Computed values

formula; symmetry; system; method; theoretical band gap [eV]; experiment
purple plague (AuAl2); Fm-3m; (311) face, 16.3 Å slab; HSE06 hybrid DFT; 0.00; bulk AuAl2 (Fm-3m): band gap 0 eV (a metal, no gap)
RbLiSe; P4/nmm; (100) surface, 20.5 Å film; HSE06 hybrid DFT; 3.01; -